2H-MoTe2 (space group P63/mmc) with F replacing 1% of the Te atoms (2.6×10²⁰ cm⁻³), bulk layered crystal, periodic array of neutral dopants, at the undoped r2SCAN+rVV10 lattice, site symmetry m, no spin-orbit coupling; LAK on r2SCAN+rVV10 geometries (remark: not checked against measurements; another form is close in energy, and other methods may prefer it); energy of the K conduction valley above the CBM, undoped host: 0.171 eV; doped-minus-undoped energy of the conduction valley at K relative to the conduction band edge: -0.032 eV; depth of the valence valley at K below the valence band edge in the undoped host: 0.025 eV; change on doping of the energy by which the K valence valley sits below E_V: 0.007 eV
2H-MoTe2 (space group P63/mmc) with Nb replacing 2% of the Mo atoms (2.6×10²⁰ cm⁻³), bulk layered crystal, periodic array of neutral dopants, at the undoped r2SCAN+rVV10 lattice, no spin-orbit coupling; TASK on r2SCAN+rVV10 geometries (remark: not checked against measurements); energy of the K conduction valley above the CBM, undoped host: 0.026 eV; doped-minus-undoped energy of the conduction valley at K relative to the conduction band edge: 0.006 eV; depth of the valence valley at K below the valence band edge in the undoped host: 0.038 eV; change on doping of the energy by which the K valence valley sits below E_V: -0.012 eV
2H-MoTe2 (space group P63/mmc) with Sb replacing 1% of the Te atoms (2.6×10²⁰ cm⁻³), bulk layered crystal, periodic array of neutral dopants, at the undoped r2SCAN+rVV10 lattice, no spin-orbit coupling; TASK on r2SCAN+rVV10 geometries (remark: not checked against measurements); energy of the K conduction valley above the CBM, undoped host: 0.026 eV; doped-minus-undoped energy of the conduction valley at K relative to the conduction band edge: 0.000 eV; depth of the valence valley at K below the valence band edge in the undoped host: 0.038 eV; change on doping of the energy by which the K valence valley sits below E_V: 0.001 eV